CoCr2O6Sn [R3] / TASK / net magnetization 0.3 μB/atom
Heusler Co2GeMn / GGA-PBEsol (remark: without LO-TO splitting) / highest optical phonon frequency at Γ 277 1/cm
AsCsKLi4P [Pmm2], in the unit cell of CsRbLi4AsP / HSE06 / calculated minimum direct band gap 1.213 eV
BaLa2Pt3Sn3 [R32] / HSE06 / density of states N(E) averaged over approximately EF ± 0.4 eV 0.487 states/eV per atom / largest normal-mode wavenumber at the simulation cell's Brillouin-zone center 183.8 1/cm
Br2Cl4InLiNa2 [P1] / GGA-PBEsol (remark: doubtful) / hole effective mass (harmonic mean over directions) 4.346 mₑ
ScAgCuSn [F-43m] / GGA-PBEsol / bulk modulus B 104 GPa
CuLuO2 [P63/mmc], (10-10) in-plane biaxial strain of -0.5% / r²SCAN / static εr 10
Li3SbO4 (lithium orthoantimonate) [P-43n] / GGA-PBEsol (remark: doubtful) / hole effective mass (harmonic mean over directions) 1.622 mₑ
W3S5Se [P3m1] / r2SCAN+D3(BJ) / hole effective mass (harmonic mean over directions) 0.743 mₑ
AsGa3N3Sb [P3m1] / LDA / density of states N(E) averaged over approximately EF ± 0.2 eV 0.114 states/eV per atom
La2AlInO6 [P21/c] / r2SCAN0+SOC / calculated Eg 7.0 eV
Mn2CoZn [P4mm] / rev-vdW-DF2 / density of states N(E) averaged over approximately EF ± 0.2 eV 1.049 states/eV per atom / mean Fermi speed 1.640 10⁵ m/s / degree of spin polarisation around EF 14.81 % / maximum site-projected spin moment 3.227 μ_B